Calculated properties

When an oxygen vacancy complexed with an oxygen vacancy in alpha-quartz GeO₂ [P3₁21, #152] (charge -1, spin 1/2, about C2 symmetry, nucleus: Ge with 3 O at 1.80 to 1.82 Å, 2.74 Å from the atom with the most spin, mean of 2 alike) is calculated with DFT-HSE06, the ⁷³Ge quadrupolar coupling constant is 50.5 MHz, the asymmetry parameter η is 0.28, the ∫(ρ↑ − ρ↓) dV over the atom's Voronoi cell is 0.200 electrons, the l = 0 projected spin population in the atom's PAW sphere is 0.117 electrons, the net p-electron spin within the atom's projector augmented-wave sphere is 0.052 electrons and the d-orbital spin population in the atom's PAW sphere is -0.001 electrons.